First-principles data

Task: estimate the HSE06 hybrid DFT result for a (100)-oriented surface of orthorhombic Sc2ZrO [Cmmm, no. 65] (t_film = 4.8 Å) (remark: doubtful: it includes the strain energy of another functional's geometry).
Answer: surface formation energy 1.26 J m⁻²

Task: estimate the HSE06 hybrid DFT result for a (11-20)-oriented surface of rhombohedral MgCd2Zn2Se5 [R3m, no. 160] (t_film = 6.2 Å).
Answer: surface formation energy 0.37 J m⁻²

Q: What does r2SCAN+SOC give for a (100)-oriented surface of tetragonal Sr4Sb2N [I4/mmm, no. 139] (t_film = 5.0 Å) (remark: doubtful: it includes the strain energy of another functional's geometry)?
A: The surface formation energy is 0.61 J m⁻².

Q: What does SG4 give for the (11-20) surface of Y2BiTe [R-3m] (10.9 Å film) (remark: doubtful: it includes the strain energy of another functional's geometry)?
A: The surface formation energy is 0.91 J m⁻².

Task: estimate the rigid-ion Morse (force field) result for the (001) surface of Sr4CaO5 [I4/m] (5.1 Å film).
Answer: surface formation energy 0.61 J m⁻²

Task: estimate the r2SCAN+D3(BJ)-ATM result for a (100)-oriented surface of shcherbinaite (V2O5) (t_film = 8.8 Å) (remark: doubtful: the cell isn't fully relaxed).
Answer: surface formation energy 0.88 J m⁻²

Task: estimate the HSE06 hybrid DFT result for the (110) surface of MgTaPt2 [P4/mmm] (8.1 Å film) (remark: doubtful: it includes the strain energy of another functional's geometry).
Answer: surface formation energy 2.09 J m⁻²

Q: What does PET-OMat-S (machine-learned potential) give for a (11-20)-oriented surface of hexagonal ScAuGa [P63/mmc, no. 194] (t_film = 4.4 Å)?
A: The surface formation energy is 1.20 J m⁻².